DFT results

compound; case; functional; remark; level depth EC − ε(+1/-1) with each charge at its own most stable site (charge -1 limited to the hydride form) [eV]; (+1/-1) charge transition level below the conduction band minimum, between the most stable site of each charge state [eV]
a-InGaZnO4 (cooled at 270 K/ps) with interstitial H; structure 4, 168 atoms per cell; HSE06 (relaxed in HSE06); "a learned potential made the glass; not checked against measurements; the RPA puts such levels lower in energy"; -0.72; -0.29